First-principles data

MgGa2Si2 [I4/mmm] by MACE-MPA-0 (machine-learned potential) (remark: without LO-TO splitting) → top zone-centre optical mode 241 cm⁻¹
MgSiPAs [I2₁2₁2₁, no. 24] by DFT-PBEsol (remark: without LO-TO splitting) → top zone-centre optical mode 464 cm⁻¹